Formula & Symmetry & System & Functional & Remark & Result \\
\hline
WMoTiO9 & #99 & - & DFT (r2SCAN) & - & spin polarization near the Fermi level -66.71 %; maximum atom-resolved spin moment 0.640 Bohr magnetons \\
Mn5Te6 & #148 & - & DFT (PBEsol) & - & spin polarization near the Fermi level -27.37 %; Hill-averaged shear modulus GH 32.14 GPa; VRH-averaged elastic modulus E 76.16 GPa; elastic stiffness c11 76.34 GPa; elastic stiffness c12 22.30 GPa; elastic stiffness c13 22.40 GPa \\
CoIr3 & - & slab cut parallel to the (100) plane, roughly 8 Å in thickness, outermost Co sites occupied by Ni & DFT (PBEsol) & - & spin polarization near the Fermi level -5.35 %; maximum atom-resolved spin moment 1.138 Bohr magnetons \\
TiPt4Se8Te2 & P3m1 & neutral Te-on-Pt antisite (site 3 of 4), 45-atom cell & r2SCAN+D3(BJ) & - & spin polarization near the Fermi level 12.83 %; net spin magnetic moment per cell 0.485 Bohr magnetons; maximum atom-resolved spin moment 0.187 Bohr magnetons \\
Au2Co3Ta2 & #166 & V_Au×, 28-atom host supercell & DFT (r2SCAN) & doubtful & spin polarization near the Fermi level -2.28 %; net spin magnetic moment per cell 6.917 Bohr magnetons; maximum atom-resolved spin moment 1.650 Bohr magnetons \\
Zn3CoTi4 & #123 & Co_Zn× (next to 8 Ti and 6 Zn), 32-atom host supercell & r2SCAN+rVV10 & doubtful & spin polarization near the Fermi level 37.00 % \\
Ag4Cu4PO5 & C2 & close pair & r2SCAN+D3(BJ)-ATM & - & spin polarization near the Fermi level -11.57 %; maximum atom-resolved spin moment 0.619 Bohr magnetons \\
Eu2PBr & #166 & (10-10)-oriented surface, thickness t = 3.6 Å & hybrid DFT (HSE06) & - & spin polarization near the Fermi level 77.46 %; maximum atom-resolved spin moment 6.992 Bohr magnetons \\
ZnAuFe & #129 & (101)-oriented surface, thickness t = 11.3 Å & DFT (PBEsol) & doubtful & spin polarization near the Fermi level -23.56 % \\
Ni2PtCo3 & #141 & (001)-oriented surface, thickness t = 10.5 Å & DFT (r2SCAN) & doubtful & spin polarization near the Fermi level -63.32 % \\
DyIr2Si2 & I4/mmm & (100) surface, 8.1 Å film & DFT (PBEsol) & - & spin polarization near the Fermi level -73.24 %; maximum atom-resolved spin moment 4.710 Bohr magnetons \\
CuCo7 & #44 & (100)-oriented surface, thickness t = 3.7 Å & DFT-LDA & doubtful & spin polarization near the Fermi level -74.21 % \\
Co2TmGe2 & #139 & (100)-oriented surface, thickness t = 3.9 Å & DFT (PBEsol) & - & spin polarization near the Fermi level -77.58 %; maximum atom-resolved spin moment 1.318 Bohr magnetons \\
Co2MnSi & #123 & V_Co×, 32-atom host supercell & DFT (r2SCAN) & doubtful: the average over energy may be far from the value at the Fermi level itself, and can even change the other way & spin polarization near the Fermi level 57.00 % \\
GdSnO & P4/nmm & neutral Gd vacancy, 24-atom cell & DFT (r2SCAN) & - & spin polarization near the Fermi level -2.80 %; net spin magnetic moment per cell 48.3 Bohr magnetons; maximum atom-resolved spin moment 6.748 Bohr magnetons \\
Co3Nb & #59 & - & DFT (PBEsol) & doubtful & spin polarization near the Fermi level -18.30 % \\